Relaxed structures from a DFT study of AlCl3 adsorbed on Al/Ni-terminated NiAl(110) precovered with 1.2 iPr-amd per nm²

They can include metastable forms and reference structures, such as a clean host or a free molecule. Learned potentials proposed many of the starting structures, and made any amorphous part.

A slab (Al57C16Cl3H34N4Ni56), relaxed in rev-vdW-DF2 with the first 56 atoms held:
170
Lattice="14.112 0 0 -4.704 11.6418 0 0 0 25" pbc="T T F"
Ni 0 0 6
Ni 7.056 0 6
Al 4.704 0.832 6
Al 11.76 0.832 6
Ni 2.352 1.663 6
Ni 9.408 1.663 6
Al 0 2.495 6
Al 7.056 2.495 6
Ni 4.704 3.326 6
Ni 11.76 3.326 6
Al 2.352 4.158 6
Al 9.408 4.158 6
Ni 0 4.989 6
Ni 7.056 4.989 6
Al -2.352 5.821 6
Al 4.704 5.821 6
Ni 2.352 6.652 6
Ni 9.408 6.652 6
Al 0 7.484 6
Al 7.056 7.484 6
Ni -2.352 8.316 6
Ni 4.704 8.316 6
Al 2.352 9.147 6
Al 9.408 9.147 6
Ni 0 9.979 6
Ni 7.056 9.979 6
Al -2.352 10.81 6
Al 4.704 10.81 6
Ni 3.528 0 8.037
Ni 10.584 0 8.037
Al 1.176 0.832 8.037
Al 8.232 0.832 8.037
Ni 5.88 1.663 8.037
Ni 12.936 1.663 8.037
Al 3.528 2.495 8.037
Al 10.584 2.495 8.037
Ni 1.176 3.326 8.037
Ni 8.232 3.326 8.037
Al -1.176 4.158 8.037
Al 5.88 4.158 8.037
Ni 3.528 4.989 8.037
Ni 10.584 4.989 8.037
Al 1.176 5.821 8.037
Al 8.232 5.821 8.037
Ni -1.176 6.652 8.037
Ni 5.88 6.652 8.037
Al 3.528 7.484 8.037
Al 10.584 7.484 8.037
Ni 1.176 8.316 8.037
Ni 8.232 8.316 8.037
Al -1.176 9.147 8.037
Al 5.88 9.147 8.037
Ni -3.528 9.979 8.037
Ni 3.528 9.979 8.037
Al 1.176 10.81 8.037
Al 8.232 10.81 8.037
Al 0.011 2.483 10.034
Al 9.42 4.146 10.032
Ni 7.079 5.029 10.016
Al 4.724 5.84 10.049
Al 11.756 5.803 10.047
Ni 2.367 6.654 10.024
Ni 9.397 6.652 10.025
Al 0.011 7.475 10.032
Ni -2.373 8.296 9.985
Ni 4.715 8.308 10.045
Al 2.351 9.148 10.05
Al 4.675 10.814 10.028
Ni -4.683 11.624 9.994
Ni 7.007 0.017 10.09
Al 11.771 0.836 10.069
Ni 2.382 1.667 10.094
Ni 9.439 1.661 10.066
Al 7.06 2.5 10.056
Ni 4.683 3.32 10.088
Al 2.339 4.173 10.065
Ni -0.018 4.968 10.062
Al 7.079 7.507 10.079
Al 9.381 9.126 10.084
Ni 0.001 10.004 10.138
Ni 7.047 9.972 10.055
Al -2.345 10.807 10.088
Al 4.682 0.822 10.168
Ni 11.774 3.318 10.191
Ni 13.004 1.68 11.948
Ni 10.556 4.967 11.939
Ni 3.557 5.05 11.949
Ni -1.141 6.598 11.929
Ni 5.849 11.594 11.935
Ni 5.951 1.732 12.038
Ni 1.117 3.31 11.978
Ni 8.293 3.33 11.957
Ni 5.942 6.717 12.049
Ni 1.187 8.306 11.955
Ni -3.555 9.925 11.97
Ni 3.497 9.987 11.966
Al 5.94 4.254 12.062
Al 10.604 7.439 12.129
Ni 8.208 8.312 12.134
Al -1.225 9 12.078
Al 5.813 9.174 12.136
Al 8.243 10.847 12.109
Al 1.161 0.798 12.157
Al 8.238 0.839 12.16
Al 3.467 2.606 12.186
Al 1.202 5.808 12.164
Al 8.265 5.773 12.168
Al 3.534 7.499 12.206
Ni -1.268 11.422 12.233
Al 1.215 10.822 12.332
Al 10.604 2.462 12.421
Al -1.192 4.14 12.494
N 4.589 1.948 13.6
N 0.071 11.19 13.92
H 10.77 0.286 14.026
C 3.986 0.695 13.986
H -1.287 6.235 14.124
H 5.79 3.516 14.223
N 11.153 2.278 14.294
Al 6.574 7.091 14.338
N 12.287 4.284 14.369
H -0.689 8.377 14.576
H 1.718 8.965 14.601
C 5.114 2.798 14.736
Cl 8.2 8.613 14.702
H 2.24 1.637 14.815
H 3.404 4.154 14.757
C 10.91 0.953 14.918
H 13.005 0.403 14.964
C 2.894 0.782 15.037
C 11.624 3.317 15.007
C -1.535 5.592 15.004
H -1.968 9.561 14.958
H 8.784 1.296 15.122
H 6.689 1.361 15.112
H -2.429 11.519 15.054
H 10.431 5.962 15.181
C -0.961 9.219 15.233
C 0.09 10.316 15.154
H 0.577 5.144 15.255
H 2.266 10.506 15.306
Cl 7.501 5.367 15.353
C 1.486 9.732 15.357
C 4.085 3.659 15.469
Cl 4.881 7.775 15.531
C 12.13 0.381 15.636
H -2.669 7.359 15.555
C 9.598 0.823 15.691
C 6.008 2.009 15.682
C 11.369 6.269 15.666
C -0.257 5.555 15.847
H 4.657 11.396 15.816
H 7.233 10.976 15.908
H 4.622 4.451 16.015
H -0.091 11.013 15.986
H 3.305 0.937 16.05
H 3.487 3.096 16.198
H 0.02 6.573 16.16
H 6.609 2.707 16.282
H -1 8.834 16.265
H 1.54 9.255 16.348
H 5.428 1.384 16.378
C 11.313 3.418 16.48
H 12.4 0.923 16.553
H 10.314 3.87 16.593
H 9.622 1.285 16.687
H 11.284 6.058 16.74
H -0.358 4.941 16.753
H 11.278 2.435 16.949
H 12.035 4.034 17.021

A slab (Al57C16Cl3H34N4Ni56), relaxed in rev-vdW-DF2 with the first 56 atoms held:
170
Lattice="14.112 0 0 -4.704 11.6418 0 0 0 25" pbc="T T F"
Ni 0 0 6
Ni 7.056 0 6
Al 4.704 0.832 6
Al 11.76 0.832 6
Ni 2.352 1.663 6
Ni 9.408 1.663 6
Al 0 2.495 6
Al 7.056 2.495 6
Ni 4.704 3.326 6
Ni 11.76 3.326 6
Al 2.352 4.158 6
Al 9.408 4.158 6
Ni 0 4.989 6
Ni 7.056 4.989 6
Al -2.352 5.821 6
Al 4.704 5.821 6
Ni 2.352 6.652 6
Ni 9.408 6.652 6
Al 0 7.484 6
Al 7.056 7.484 6
Ni -2.352 8.316 6
Ni 4.704 8.316 6
Al 2.352 9.147 6
Al 9.408 9.147 6
Ni 0 9.979 6
Ni 7.056 9.979 6
Al -2.352 10.81 6
Al 4.704 10.81 6
Ni 3.528 0 8.037
Ni 10.584 0 8.037
Al 1.176 0.832 8.037
Al 8.232 0.832 8.037
Ni 5.88 1.663 8.037
Ni 12.936 1.663 8.037
Al 3.528 2.495 8.037
Al 10.584 2.495 8.037
Ni 1.176 3.326 8.037
Ni 8.232 3.326 8.037
Al -1.176 4.158 8.037
Al 5.88 4.158 8.037
Ni 3.528 4.989 8.037
Ni 10.584 4.989 8.037
Al 1.176 5.821 8.037
Al 8.232 5.821 8.037
Ni -1.176 6.652 8.037
Ni 5.88 6.652 8.037
Al 3.528 7.484 8.037
Al 10.584 7.484 8.037
Ni 1.176 8.316 8.037
Ni 8.232 8.316 8.037
Al -1.176 9.147 8.037
Al 5.88 9.147 8.037
Ni -3.528 9.979 8.037
Ni 3.528 9.979 8.037
Al 1.176 10.81 8.037
Al 8.232 10.81 8.037
Ni 7.038 0.022 10.009
Al 11.781 0.823 10.036
Ni 4.73 3.35 9.989
Al 9.408 4.148 10.046
Al 2.347 4.166 10.032
Ni -0.01 4.984 10.014
Ni 7.082 4.98 10.035
Al 11.754 5.804 10.025
Ni 9.369 6.621 10.017
Al 7.041 7.489 10.033
Al 2.339 9.165 10.044
Al 4.699 0.84 10.096
Ni 2.349 1.642 10.133
Ni 9.42 1.688 10.058
Al 0.001 2.489 10.053
Al 7.064 2.5 10.051
Ni 11.749 3.302 10.067
Al 4.714 5.84 10.053
Ni 2.38 6.679 10.071
Al 0.012 7.475 10.058
Ni -2.335 8.328 10.079
Al 9.394 9.136 10.053
Ni -0.038 9.991 10.106
Ni 7.02 9.975 10.058
Al 4.693 10.819 10.067
Ni -4.671 11.613 10.078
Ni 4.695 8.334 10.192
Al -2.34 10.819 10.163
Ni 10.613 0.051 11.937
Ni 10.583 4.947 11.943
Ni 3.503 5.035 11.936
Ni -1.211 6.599 11.94
Ni 5.92 6.676 11.94
Ni 3.473 9.999 11.95
Ni 5.92 1.723 11.988
Ni 12.934 1.656 11.972
Ni 1.182 3.325 11.952
Ni 8.252 3.357 12.021
Al 10.527 7.391 12.037
Ni 1.208 8.331 11.973
Ni 8.164 8.28 11.959
Ni -3.628 9.889 12.034
Al 8.237 0.85 12.136
Al 3.599 2.637 12.072
Al 5.893 4.204 12.147
Al 1.145 5.827 12.141
Ni 3.616 0.211 12.226
Al 1.109 0.785 12.248
Al -1.153 4.144 12.184
Al -1.137 9.058 12.189
Al 1.194 10.845 12.168
Al 8.206 10.787 12.162
Al 10.601 2.482 12.331
Al 8.214 5.833 12.318
Al 3.531 7.516 12.439
Al 5.858 9.175 12.432
N -2.277 9.705 13.618
N 2.279 0.47 13.834
C -1.698 10.96 14.033
H 1.916 2.479 14.137
H 3.48 5.434 14.074
H 5.724 11.322 14.071
H 10.721 8.054 14.174
Al 8.53 3.581 14.331
N 4.063 7.373 14.334
N 5.269 9.339 14.298
H -0.98 7.522 14.723
C -2.761 8.787 14.724
C 2.171 1.62 14.801
Cl 10.591 2.818 14.906
H -0.012 9.966 14.896
C 5.535 10.648 14.946
H 3.475 11.309 14.908
H 4.285 2.175 15.006
Cl 8.596 5.754 14.965
C 3.699 6.081 14.961
C 4.736 8.317 14.993
H 4.764 0.087 15.057
H 0.06 1.134 15.091
H 1.596 6.615 15.113
H 9.707 10.127 15.147
C -0.612 10.867 15.086
H 7.64 10.231 15.197
H 5.814 5.668 15.274
C -1.701 7.946 15.44
H 4.759 4.288 15.548
C 3.379 2.05 15.618
C 4.306 11.24 15.629
C 0.946 1.396 15.69
C 4.842 5.371 15.689
C 2.38 6.153 15.734
C -3.699 9.488 15.693
Cl 7.188 2.659 15.759
C 6.828 10.716 15.758
H 11.802 0.13 15.919
H -2.21 7.101 15.932
H 9.233 0.611 15.986
H 2.047 5.137 15.999
H 3.136 3.027 16.061
H -1.034 10.784 16.103
H 0.722 2.329 16.231
H -1.155 8.504 16.211
H 9.841 8.737 16.26
H 1.122 0.604 16.431
H 3.604 1.37 16.449
H -3.149 10.104 16.42
C 4.981 8.204 16.478
H 3.943 10.657 16.488
H 5.942 7.688 16.634
H 2.459 6.734 16.664
H 6.764 10.229 16.742
H 4.859 5.557 16.772
H 5.058 9.182 16.949
H 4.199 7.636 16.986

A slab (Al57C16Cl3H34N4Ni56), relaxed in rev-vdW-DF2 with the first 56 atoms held:
170
Lattice="14.112 0 0 -4.704 11.6418 0 0 0 25" pbc="T T F"
Ni 0 0 6
Ni 7.056 0 6
Al 4.704 0.832 6
Al 11.76 0.832 6
Ni 2.352 1.663 6
Ni 9.408 1.663 6
Al 0 2.495 6
Al 7.056 2.495 6
Ni 4.704 3.326 6
Ni 11.76 3.326 6
Al 2.352 4.158 6
Al 9.408 4.158 6
Ni 0 4.989 6
Ni 7.056 4.989 6
Al -2.352 5.821 6
Al 4.704 5.821 6
Ni 2.352 6.652 6
Ni 9.408 6.652 6
Al 0 7.484 6
Al 7.056 7.484 6
Ni -2.352 8.316 6
Ni 4.704 8.316 6
Al 2.352 9.147 6
Al 9.408 9.147 6
Ni 0 9.979 6
Ni 7.056 9.979 6
Al -2.352 10.81 6
Al 4.704 10.81 6
Ni 3.528 0 8.037
Ni 10.584 0 8.037
Al 1.176 0.832 8.037
Al 8.232 0.832 8.037
Ni 5.88 1.663 8.037
Ni 12.936 1.663 8.037
Al 3.528 2.495 8.037
Al 10.584 2.495 8.037
Ni 1.176 3.326 8.037
Ni 8.232 3.326 8.037
Al -1.176 4.158 8.037
Al 5.88 4.158 8.037
Ni 3.528 4.989 8.037
Ni 10.584 4.989 8.037
Al 1.176 5.821 8.037
Al 8.232 5.821 8.037
Ni -1.176 6.652 8.037
Ni 5.88 6.652 8.037
Al 3.528 7.484 8.037
Al 10.584 7.484 8.037
Ni 1.176 8.316 8.037
Ni 8.232 8.316 8.037
Al -1.176 9.147 8.037
Al 5.88 9.147 8.037
Ni -3.528 9.979 8.037
Ni 3.528 9.979 8.037
Al 1.176 10.81 8.037
Al 8.232 10.81 8.037
Ni 7.079 0.005 10.039
Ni 14.108 -0.001 10.009
Al 4.714 0.816 10.027
Al 11.772 0.846 10.05
Ni 2.333 1.632 9.992
Al -0.002 2.491 10.039
Al 9.387 4.166 10.029
Ni 0.023 4.974 10
Al 0.007 7.471 10.035
Al 9.413 9.142 10.036
Ni 7.072 10.019 10.024
Al 4.714 10.822 10.027
Ni 9.427 1.671 10.075
Al 7.061 2.502 10.052
Ni 4.71 3.346 10.134
Ni 11.741 3.314 10.063
Al 2.359 4.148 10.091
Ni 7.018 5.012 10.093
Al -2.338 5.821 10.067
Ni 2.385 6.656 10.084
Ni 9.437 6.662 10.061
Al 7.065 7.493 10.069
Ni 4.683 8.299 10.088
Al 2.332 9.157 10.056
Ni -0.028 9.953 10.06
Al -2.365 10.783 10.056
Al 4.687 5.806 10.168
Ni -2.348 8.298 10.203
Ni 5.889 1.647 11.94
Ni 10.562 4.944 11.927
Ni -1.109 6.652 11.949
Ni 3.549 10.023 11.926
Ni -1.155 11.589 11.926
Ni 10.601 0.034 11.992
Ni 12.961 1.669 11.961
Ni 1.136 3.253 11.984
Ni 8.248 3.329 11.961
Ni 5.946 6.724 12.046
Ni 1.121 8.293 11.974
Ni 8.303 8.348 11.977
Ni -3.576 9.949 11.952
Al 3.481 2.342 12.074
Al -1.154 4.163 12.128
Al 1.173 5.779 12.143
Al 5.948 9.23 12.066
Al 1.186 10.788 12.146
Al 1.169 0.785 12.159
Al 8.224 0.851 12.242
Ni 3.459 4.753 12.212
Al 8.252 5.838 12.166
Al 3.462 7.585 12.195
Al 8.244 10.821 12.206
Al 10.591 2.51 12.314
Al 5.952 4.159 12.321
Al 10.606 7.441 12.447
Al -1.191 9.127 12.475
N 4.562 6.912 13.615
N 4.834 4.522 13.917
C 3.995 5.634 13.976
H 10.861 5.272 14.085
H -1.25 11.241 14.112
Al 10.483 0.218 14.313
N -2.911 7.275 14.312
H 5.597 8.582 14.254
N -1.796 9.292 14.358
H 4.274 1.675 14.566
H 6.647 2.478 14.604
Cl 10.934 2.387 14.824
H 2.211 6.494 14.824
C 5.066 7.747 14.764
H 2.911 2.766 14.946
H -0.99 5.417 14.865
H 6.856 6.548 14.931
Cl 8.378 0.216 15.047
H 2.295 4.724 14.973
C 2.886 5.648 15.014
C 11.026 5.95 14.959
C -2.438 8.325 15.012
H 3.182 8.826 15.025
C -1.484 10.594 14.993
C 3.938 2.49 15.227
C 4.901 3.664 15.157
H 0.633 10.142 15.182
H -3.621 10.982 15.215
H 8.911 6.266 15.293
C 6.337 3.199 15.375
H 7.044 4.041 15.361
H 2.118 0.725 15.579
C -1.797 5.453 15.616
C 6.116 7.022 15.592
C 4 8.415 15.636
Cl 7.026 10.713 15.668
C -2.672 11.278 15.686
C 9.761 5.792 15.805
C -0.187 10.533 15.806
H 9.539 4.72 15.923
H 4.652 4.346 15.984
H 12.171 4.441 16.016
H 3.274 5.761 16.041
H 0.101 11.537 16.148
H 5.669 6.248 16.235
H 6.633 7.744 16.241
H 4.469 9.254 16.168
H 3.918 2.102 16.257
H 6.415 2.694 16.351
H -1.448 6.094 16.439
H 3.58 7.741 16.392
C -2.726 8.431 16.49
H 10.376 8.852 16.619
H -0.266 9.886 16.692
H 9.835 6.232 16.809
H -2.738 11.062 16.76
H -2.722 7.452 16.969
H -2.014 9.071 17.013

A slab (Al57C16Cl3H34N4Ni56), relaxed in rev-vdW-DF2 with the first 56 atoms held:
170
Lattice="14.112 0 0 -4.704 11.6418 0 0 0 25" pbc="T T F"
Ni 0 0 6
Ni 7.056 0 6
Al 4.704 0.832 6
Al 11.76 0.832 6
Ni 2.352 1.663 6
Ni 9.408 1.663 6
Al 0 2.495 6
Al 7.056 2.495 6
Ni 4.704 3.326 6
Ni 11.76 3.326 6
Al 2.352 4.158 6
Al 9.408 4.158 6
Ni 0 4.989 6
Ni 7.056 4.989 6
Al -2.352 5.821 6
Al 4.704 5.821 6
Ni 2.352 6.652 6
Ni 9.408 6.652 6
Al 0 7.484 6
Al 7.056 7.484 6
Ni -2.352 8.316 6
Ni 4.704 8.316 6
Al 2.352 9.147 6
Al 9.408 9.147 6
Ni 0 9.979 6
Ni 7.056 9.979 6
Al -2.352 10.81 6
Al 4.704 10.81 6
Ni 3.528 0 8.037
Ni 10.584 0 8.037
Al 1.176 0.832 8.037
Al 8.232 0.832 8.037
Ni 5.88 1.663 8.037
Ni 12.936 1.663 8.037
Al 3.528 2.495 8.037
Al 10.584 2.495 8.037
Ni 1.176 3.326 8.037
Ni 8.232 3.326 8.037
Al -1.176 4.158 8.037
Al 5.88 4.158 8.037
Ni 3.528 4.989 8.037
Ni 10.584 4.989 8.037
Al 1.176 5.821 8.037
Al 8.232 5.821 8.037
Ni -1.176 6.652 8.037
Ni 5.88 6.652 8.037
Al 3.528 7.484 8.037
Al 10.584 7.484 8.037
Ni 1.176 8.316 8.037
Ni 8.232 8.316 8.037
Al -1.176 9.147 8.037
Al 5.88 9.147 8.037
Ni -3.528 9.979 8.037
Ni 3.528 9.979 8.037
Al 1.176 10.81 8.037
Al 8.232 10.81 8.037
Ni 7.079 0.002 10.047
Ni 14.106 0 10.008
Al 4.711 0.814 10.025
Ni 2.325 1.628 9.985
Al -0.005 2.492 10.038
Al 9.389 4.165 10.03
Ni 0.019 4.975 9.999
Al 0.014 7.471 10.039
Al 9.413 9.143 10.036
Ni 7.07 10.025 10.025
Al 4.711 10.823 10.033
Al 11.768 0.849 10.051
Ni 9.42 1.668 10.081
Al 7.062 2.501 10.053
Ni 4.711 3.341 10.126
Ni 11.74 3.316 10.061
Al 2.355 4.144 10.09
Ni 7.031 5.022 10.076
Al -2.338 5.823 10.066
Ni 2.396 6.641 10.106
Ni 9.438 6.663 10.061
Al 7.069 7.501 10.067
Ni 4.686 8.3 10.09
Al 2.334 9.15 10.056
Ni -0.027 9.951 10.062
Al -2.364 10.782 10.059
Al 4.696 5.81 10.164
Ni -2.347 8.299 10.203
Ni 5.877 1.651 11.938
Ni 10.562 4.949 11.927
Ni -1.11 6.655 11.948
Ni 3.542 10.009 11.93
Ni -1.155 11.593 11.931
Ni 10.595 0.041 11.998
Ni 12.958 1.672 11.961
Ni 1.124 3.252 11.986
Ni 8.245 3.329 11.965
Ni 5.969 6.74 12.049
Ni 1.135 8.292 11.982
Ni 8.305 8.354 11.98
Ni -3.579 9.949 11.953
Al 3.455 2.341 12.052
Al -1.16 4.167 12.129
Al 5.946 9.239 12.07
Al 1.182 10.787 12.147
Al 1.163 0.784 12.157
Al 5.963 4.193 12.239
Ni 3.45 4.749 12.201
Al 1.165 5.778 12.153
Al 8.259 5.843 12.17
Al 3.482 7.562 12.208
Al 8.241 10.825 12.203
Al 8.21 0.852 12.284
Al 10.589 2.516 12.304
Al 10.609 7.444 12.448
Al -1.187 9.127 12.472
N 4.598 6.869 13.632
N 4.782 4.464 13.817
C 4.031 5.6 14.019
H 5.186 2.46 14.095
H 10.853 5.277 14.091
H -1.289 11.259 14.099
H 5.609 8.564 14.239
Al 10.463 0.255 14.31
N -2.91 7.279 14.314
N -1.801 9.298 14.353
Cl 10.947 2.406 14.832
C 4.893 3.3 14.768
C 5.061 7.754 14.769
H 2.786 2.71 14.888
H -1.004 5.393 14.87
H 2.326 6.547 14.903
H 3.179 8.86 14.932
Cl 8.305 0.344 14.963
H 2.271 4.779 14.982
C 11.02 5.957 14.964
C -2.438 8.33 15.011
C -1.512 10.61 14.98
H 6.977 3.839 15.134
C 2.933 5.646 15.062
H 6.813 6.515 15.052
H 0.603 10.159 15.183
H -3.659 10.934 15.213
H 8.905 6.283 15.285
H 2.036 0.718 15.535
C 3.668 2.826 15.537
C -1.806 5.455 15.625
C 3.974 8.461 15.582
C 6.084 3.529 15.698
C 6.081 7.065 15.66
Cl 6.914 10.736 15.727
C -2.716 11.271 15.669
C 9.75 5.809 15.806
C -0.214 10.58 15.791
H 9.522 4.739 15.93
H 3.912 1.839 15.951
H 12.151 4.453 16.047
H 3.341 5.686 16.086
H 4.437 9.313 16.1
H 0.082 11.6 16.082
H 6.325 2.583 16.207
H 3.524 7.817 16.348
H 6.613 7.82 16.257
H 3.41 3.476 16.381
H -1.443 6.107 16.432
H 5.599 6.365 16.357
H 5.862 4.288 16.462
C -2.716 8.437 16.491
H 10.385 8.854 16.627
H -0.29 9.98 16.71
H -2.764 11.078 16.749
H 9.821 6.256 16.807
H -2.706 7.459 16.972
H -2.003 9.081 17.008

A slab (Al57C16Cl3H34N4Ni56), relaxed in rev-vdW-DF2 with the first 56 atoms held:
170
Lattice="14.112 0 0 -4.704 11.6418 0 0 0 25" pbc="T T F"
Ni 0 0 6
Ni 7.056 0 6
Al 4.704 0.832 6
Al 11.76 0.832 6
Ni 2.352 1.663 6
Ni 9.408 1.663 6
Al 0 2.495 6
Al 7.056 2.495 6
Ni 4.704 3.326 6
Ni 11.76 3.326 6
Al 2.352 4.158 6
Al 9.408 4.158 6
Ni 0 4.989 6
Ni 7.056 4.989 6
Al -2.352 5.821 6
Al 4.704 5.821 6
Ni 2.352 6.652 6
Ni 9.408 6.652 6
Al 0 7.484 6
Al 7.056 7.484 6
Ni -2.352 8.316 6
Ni 4.704 8.316 6
Al 2.352 9.147 6
Al 9.408 9.147 6
Ni 0 9.979 6
Ni 7.056 9.979 6
Al -2.352 10.81 6
Al 4.704 10.81 6
Ni 3.528 0 8.037
Ni 10.584 0 8.037
Al 1.176 0.832 8.037
Al 8.232 0.832 8.037
Ni 5.88 1.663 8.037
Ni 12.936 1.663 8.037
Al 3.528 2.495 8.037
Al 10.584 2.495 8.037
Ni 1.176 3.326 8.037
Ni 8.232 3.326 8.037
Al -1.176 4.158 8.037
Al 5.88 4.158 8.037
Ni 3.528 4.989 8.037
Ni 10.584 4.989 8.037
Al 1.176 5.821 8.037
Al 8.232 5.821 8.037
Ni -1.176 6.652 8.037
Ni 5.88 6.652 8.037
Al 3.528 7.484 8.037
Al 10.584 7.484 8.037
Ni 1.176 8.316 8.037
Ni 8.232 8.316 8.037
Al -1.176 9.147 8.037
Al 5.88 9.147 8.037
Ni -3.528 9.979 8.037
Ni 3.528 9.979 8.037
Al 1.176 10.81 8.037
Al 8.232 10.81 8.037
Ni -0.002 4.998 10.008
Ni 7.055 4.996 10.01
Al -2.34 5.828 10.049
Al 4.717 5.827 10.047
Ni 2.36 6.655 10.029
Ni 9.416 6.654 10.028
Ni -2.359 8.313 10.029
Ni 4.695 8.311 10.025
Al 2.338 9.139 10.046
Al 9.397 9.14 10.047
Ni 0.002 9.971 10.01
Ni 7.06 9.971 10.005
Ni 0.024 0.007 10.076
Ni 7.079 0.007 10.073
Al 4.711 0.833 10.056
Al 11.767 0.833 10.053
Al -0.005 2.493 10.054
Al 7.049 2.492 10.056
Ni 4.681 3.318 10.077
Ni 11.737 3.319 10.073
Al 2.354 4.157 10.072
Al 9.408 4.155 10.073
Al 0 7.485 10.064
Al 7.057 7.482 10.063
Al -2.352 10.813 10.075
Al 4.703 10.812 10.068
Ni 2.354 1.664 10.194
Ni 9.408 1.662 10.19
Ni 1.137 3.339 11.943
Ni 8.192 3.334 11.95
Ni 3.488 9.945 11.948
Ni 5.919 11.629 11.94
Ni 5.879 1.664 11.991
Ni 12.935 1.663 11.982
Ni 3.57 5.024 11.954
Ni 10.623 5.02 11.955
Ni -1.176 6.659 11.986
Ni 5.88 6.655 11.984
Ni 1.177 8.312 11.987
Ni 8.234 8.308 11.983
Ni -3.57 9.944 11.954
Ni -1.133 11.636 11.951
Al 5.88 9.142 12.136
Al -1.155 4.163 12.152
Al 5.901 4.162 12.156
Al 1.177 5.825 12.155
Al 8.236 5.821 12.159
Al 3.53 7.485 12.187
Al 10.584 7.482 12.19
Al -1.178 9.146 12.157
Al 1.158 10.807 12.154
Al 8.209 10.804 12.153
Al 1.184 0.837 12.41
Al 8.24 0.845 12.418
Al 3.52 2.487 12.429
Al 10.574 2.492 12.411
H 3.363 10.436 14.019
H 3.687 4.54 14.05
H 10.835 4.466 14.112
H -3.75 10.483 14.083
N 1.668 0.738 14.317
N 8.794 0.674 14.326
N 2.972 2.649 14.329
N 10.11 2.572 14.33
C 3.436 3.917 14.947
C 3.654 11.038 14.918
C 9.517 1.578 15.002
C 2.267 1.729 14.997
C 10.584 3.816 14.986
H 5.719 10.324 14.977
C -3.495 11.126 14.964
H 5.493 3.223 15.094
H 8.584 4.645 15.099
H -1.486 10.314 15.064
H 6.311 0.033 15.21
H 13.269 0.174 15.159
H 12.627 3.095 15.164
H 1.413 4.69 15.159
H 4.472 9.134 15.454
C 4.781 10.193 15.54
C 4.759 3.775 15.704
C 9.493 4.6 15.719
C 2.381 4.745 15.683
H 2.701 5.799 15.686
C -2.399 10.333 15.68
C 9.306 11.247 15.747
C 11.9 3.673 15.758
H -2.74 9.294 15.813
C 2.381 11.116 15.761
H -1.786 4.673 15.936
H 5.17 4.775 15.915
H 9.84 5.632 15.882
H 2.001 10.098 15.947
H 8.899 10.24 15.929
Cl 7.09 7.597 16.016
C 9.735 1.431 16.49
C 2.082 1.839 16.491
H 4.946 10.49 16.596
H 0.015 0.1 16.721
H 10.686 0.904 16.669
H 1.148 2.386 16.697
H 4.651 3.246 16.664
H 11.782 3.179 16.733
H 9.217 4.189 16.701
H 2.234 4.447 16.73
H -2.135 10.72 16.674
H 2.525 11.606 16.735
H 1.991 0.857 16.956
H 8.931 0.874 16.977
H 2.906 2.372 16.971
H 9.813 2.403 16.979
Al 5.858 8.579 17.393
Cl 4.077 7.661 18.013
Cl 6.727 10.026 18.649
